Calculated properties

Calculations on In2BiSb in P-4m2 with PBEsol yield a c-axis lattice thermal conductivity at 300 K of 4.412 W/(m·K).

Calculations on ordered Ga0.25Al0.75Sb in R3m with r2SCAN (remark: doubtful) yield a c-axis lattice thermal conductivity at 300 K of 32.21 W/(m·K).

Calculations on ZnIn2GeO6 in R-3 with r2SCAN (remark: doubtful) yield a c-axis lattice thermal conductivity at 300 K of 3.601 W/(m·K).

Calculations on MgBe2Zn2Te5 in R3m with r2SCAN (remark: doubtful) yield a c-axis lattice thermal conductivity at 300 K of 7.302 W/(m·K).

With PBEsol, we obtain for In6PAs3Sb2 in P3m1 (remark: doubtful; metallic, and in good metals electrons carry most of the heat; the lattice part leaves out scattering by electrons, so may be too high) a c-axis lattice thermal conductivity at 300 K of 6.672 W/(m·K).

With r2SCAN, we obtain for In3Al2As3P2 in R3m (remark: doubtful) a c-axis lattice thermal conductivity at 300 K of 11.06 W/(m·K).

With PBEsol, we obtain for chalcopyrite Ga0.5Al0.5N (remark: doubtful: two programs disagree under PBEsol) a c-axis lattice thermal conductivity at 300 K of 94.37 W/(m·K).

With PBEsol, we obtain for CdCN2 in R-3m (-0.75% uniaxial strain along [1-100]) (remark: doubtful) a c-axis lattice thermal conductivity at 300 K of 8.128 W/(m·K).